First-principles data

r²SCAN gives Pca2₁ HfO2 ((101)-oriented film, ε = 0% (biaxial), monodomain, x1 along the long cell axis, x3 along P referenced to fluorite) (remark: not checked against measurements) a stiffness coefficient C44 of 98 GPa, a stiffness coefficient C55 of 94 GPa and a stiffness coefficient C66 of 138 GPa.
GGA-PBEsol predicts that Pca2_1 Hf0.5Zr0.5O2:(Gd,Ga) with 6.25% Gd and 6.25% Ga on the cation sublattice and 3.12% charge-compensating V_O on the O sublattice (cell and ions relaxed to zero stress, single Hf14Zr14Gd2Ga2O62 SQS cell, single-domain state, 1 along the long axis, 3 along P measured from the fluorite phase) (remark: not checked against measurements) has a stiffness coefficient C44 of 70 GPa, a stiffness coefficient C55 of 63 GPa and a stiffness coefficient C66 of 99 GPa.
r2SCAN+rVV10 predicts that Pca2₁ Hf0.5Zr0.5O2 with 6.25% Ca on cation sites, compensated by vacancies on 3.12% of O sites (film orientation (111), biaxial strain 0%, alloy model: one Hf15Zr15Ca2O62 SQS, domain state: single, tensor axes: 1 = long axis, 3 = P direction from the fluorite reference) (remark: not checked against measurements) has a stiffness coefficient C44 of 84 GPa, a stiffness coefficient C55 of 77 GPa and a stiffness coefficient C66 of 108 GPa.
LDA predicts that Hf0.5Zr0.5O2:Ti (Pca2₁, Ti on 6.25% of cation sites) (film orientation (111), biaxial strain -1%, alloy model: one Hf15Zr15Ti2O64 SQS, domain state: single, tensor axes: 1 = long axis, 3 = P direction from the fluorite reference) (remark: not checked against measurements) has a stiffness coefficient C44 of 91 GPa, a stiffness coefficient C55 of 100 GPa and a stiffness coefficient C66 of 141 GPa.
LDA predicts that ZrO2:(La,H) in the polar Pca2₁ phase, 6.25% cation-site La and 3.12% anion-site H (cell and ions relaxed to zero stress, single Zr30La2O62H2 SQS cell, single-domain state, 1 along the long axis, 3 along P measured from the fluorite phase) (remark: not checked against measurements) has a stiffness coefficient C44 of 84 GPa, a stiffness coefficient C55 of 85 GPa and a stiffness coefficient C66 of 116 GPa.
GGA-PBEsol predicts that polar o-phase (Pca21) Hf0.5Zr0.5O2 containing uncompensated O vacancies at a site concentration of 6.25% (cell and ions relaxed to zero stress, single Hf16Zr16O60 SQS cell, single-domain state, 1 along the long axis, 3 along P measured from the fluorite phase) (remark: not checked against measurements) has a stiffness coefficient C44 of 85 GPa, a stiffness coefficient C55 of 89 GPa and a stiffness coefficient C66 of 127 GPa.
LDA predicts that HfO2:Si (Pca2₁, Si on 6.25% of cation sites) (film orientation (001), biaxial strain -3%, alloy model: one Hf30Si2O64 SQS, domain state: single, tensor axes: 1 = long axis, 3 = P direction from the fluorite reference) (remark: not checked against measurements) has a stiffness coefficient C44 of 96 GPa, a stiffness coefficient C55 of 108 GPa and a stiffness coefficient C66 of 153 GPa.
r2SCAN+rVV10 predicts that HfO2:Ti (Pca2₁, Ti on 12.5% of cation sites) (cell and ions relaxed to zero stress, single Hf28Ti4O64 SQS cell, single-domain state, 1 along the long axis, 3 along P measured from the fluorite phase) (remark: not checked against measurements) has a stiffness coefficient C44 of 92 GPa, a stiffness coefficient C55 of 87 GPa and a stiffness coefficient C66 of 133 GPa.
GGA-PBEsol gives Pca2₁ Hf0.5Zr0.5O2 with 6.25% La on cation sites, compensated by vacancies on 1.56% of O sites (film orientation (001), biaxial strain -1%, alloy model: one Hf15Zr15La2O63 SQS, domain state: single, tensor axes: 1 = long axis, 3 = P direction from the fluorite reference) (remark: not checked against measurements) a stiffness coefficient C44 of 82 GPa, a stiffness coefficient C55 of 81 GPa and a stiffness coefficient C66 of 116 GPa.
r2SCAN+rVV10 gives Pca2₁ Hf0.5Zr0.5O2 (film orientation (011), biaxial strain +3%, alloy model: one Hf16Zr16O64 SQS, domain state: single, tensor axes: 1 = long axis, 3 = P direction from the fluorite reference) (remark: not checked against measurements) a stiffness coefficient C44 of 86 GPa, a stiffness coefficient C55 of 58 GPa and a stiffness coefficient C66 of 107 GPa.
r2SCAN+rVV10 gives polar orthorhombic (Pca21) ZrO2 with Y on 12.5% of the cation sites and F on 6.25% of the anion sites (stress-free, one quasi-random Zr28Y4O60F4 cell, single domain, axis 1 the long one and 3 along the polarization as counted from fluorite) (remark: not checked against measurements) a stiffness coefficient C44 of 80 GPa, a stiffness coefficient C55 of 81 GPa and a stiffness coefficient C66 of 112 GPa.
r2SCAN+rVV10 gives ZrO2:Sn (Pca2₁, Sn on 25% of cation sites) (cell and ions relaxed to zero stress, single Zr24Sn8O64 SQS cell, single-domain state, 1 along the long axis, 3 along P measured from the fluorite phase) (remark: not checked against measurements) a stiffness coefficient C44 of 82 GPa, a stiffness coefficient C55 of 48 GPa and a stiffness coefficient C66 of 104 GPa.
GGA-PBEsol predicts that Pca2_1 ZrO2:(La,Al) with 3.12% La and 3.12% Al on the cation sublattice and 1.56% charge-compensating V_O on the O sublattice (cell and ions relaxed to zero stress, single Zr30LaAlO63 SQS cell, single-domain state, 1 along the long axis, 3 along P measured from the fluorite phase) (remark: not checked against measurements) has a stiffness coefficient C44 of 79 GPa, a stiffness coefficient C55 of 78 GPa and a stiffness coefficient C66 of 108 GPa.
GGA-PBEsol gives Pca2₁ Hf0.5Zr0.5O2 with 6.25% Y on cation sites, compensated by vacancies on 1.56% of O sites (film orientation (001), biaxial strain -3%, alloy model: one Hf15Zr15Y2O63 SQS, domain state: single, tensor axes: 1 = long axis, 3 = P direction from the fluorite reference) (remark: not checked against measurements) a stiffness coefficient C44 of 84 GPa, a stiffness coefficient C55 of 89 GPa and a stiffness coefficient C66 of 134 GPa.
r²SCAN gives Y- and Ta-codoped o-Hf0.5Zr0.5O2 (Pca2₁), Y at 6.25% and Ta at 6.25% of the cation sublattice (film orientation (001), biaxial strain 0%, alloy model: one Hf14Zr14Y2Ta2O64 SQS, domain state: single, tensor axes: 1 = long axis, 3 = P direction from the fluorite reference) (remark: not checked against measurements) a stiffness coefficient C44 of 88 GPa, a stiffness coefficient C55 of 84 GPa and a stiffness coefficient C66 of 124 GPa.
GGA-PBEsol predicts that Al- and Ta-codoped o-Hf0.5Zr0.5O2 (Pca2₁), Al at 3.12% and Ta at 3.12% of the cation sublattice (cell and ions relaxed to zero stress, single Hf15Zr15AlTaO64 SQS cell, single-domain state, 1 along the long axis, 3 along P measured from the fluorite phase) (remark: not checked against measurements) has a stiffness coefficient C44 of 83 GPa, a stiffness coefficient C55 of 83 GPa and a stiffness coefficient C66 of 121 GPa.
HSE predicts that Pca2₁ Hf0.25Zr0.75O2 (cell and ions relaxed to zero stress, single Zr24Hf8O64 SQS cell, single-domain state, 1 along the long axis, 3 along P measured from the fluorite phase) (remark: not checked against measurements) has a stiffness coefficient C44 of 92 GPa, a stiffness coefficient C55 of 86 GPa and a stiffness coefficient C66 of 126 GPa.
GGA-PBEsol gives Pca2₁ Hf0.5Zr0.5O2 with 3.12% Sr on cation sites, compensated by vacancies on 1.56% of O sites (film orientation (001), biaxial strain -2%, alloy model: one Zr16Hf15SrO63 SQS, domain state: single, tensor axes: 1 = long axis, 3 = P direction from the fluorite reference) (remark: not checked against measurements) a stiffness coefficient C44 of 86 GPa, a stiffness coefficient C55 of 90 GPa and a stiffness coefficient C66 of 129 GPa.
HSE gives Pca2₁ Hf0.5Zr0.5O2 with 9.38% Pb on cation sites, compensated by vacancies on 4.69% of O sites (cell and ions relaxed to zero stress, single Zr15Hf14Pb3O61 SQS cell, single-domain state, 1 along the long axis, 3 along P measured from the fluorite phase) (remark: not checked against measurements) a stiffness coefficient C44 of 78 GPa, a stiffness coefficient C55 of 56 GPa and a stiffness coefficient C66 of 84 GPa.
HSE predicts that polar orthorhombic (Pca21) Hf0.5Zr0.5O2 with Ca on 6.25% of the cation sites and W on 6.25% of the cation sites (stress-free, one quasi-random Hf14Zr14Ca2W2O64 cell, single domain, axis 1 the long one and 3 along the polarization as counted from fluorite) (remark: not checked against measurements) has a stiffness coefficient C44 of 86 GPa, a stiffness coefficient C55 of 74 GPa and a stiffness coefficient C66 of 113 GPa.
HSE gives polar orthorhombic (Pca21) ZrO2 with Nb on 3.12% of the cation sites and N on 1.56% of the anion sites (stress-free, one quasi-random Zr31NbO63N cell, single domain, axis 1 the long one and 3 along the polarization as counted from fluorite) (remark: not checked against measurements) a stiffness coefficient C44 of 89 GPa, a stiffness coefficient C55 of 82 GPa and a stiffness coefficient C66 of 120 GPa.
LDA predicts that Pca2₁ Hf0.5Zr0.5O2 with 6.25% Sr on cation sites, compensated by vacancies on 3.12% of O sites (cell and ions relaxed to zero stress, single Hf15Zr15Sr2O62 SQS cell, single-domain state, 1 along the long axis, 3 along P measured from the fluorite phase) (remark: not checked against measurements) has a stiffness coefficient C44 of 85 GPa, a stiffness coefficient C55 of 80 GPa and a stiffness coefficient C66 of 108 GPa.
r²SCAN gives Pca2₁ Hf0.5Zr0.5O2 with 6.25% Mn on cation sites, compensated by vacancies on 3.12% of O sites (cell and ions relaxed to zero stress, single Hf15Zr15Mn2O62 SQS cell, single-domain state, 1 along the long axis, 3 along P measured from the fluorite phase) (remark: not checked against measurements) a stiffness coefficient C44 of 78 GPa, a stiffness coefficient C55 of 73 GPa and a stiffness coefficient C66 of 107 GPa.
r2SCAN+rVV10 gives Pca2₁ ZrO2 with 3.12% Cd on cation sites, compensated by vacancies on 1.56% of O sites (cell and ions relaxed to zero stress, single Zr31CdO63 SQS cell, single-domain state, 1 along the long axis, 3 along P measured from the fluorite phase) (remark: not checked against measurements) a stiffness coefficient C44 of 81 GPa, a stiffness coefficient C55 of 82 GPa and a stiffness coefficient C66 of 115 GPa.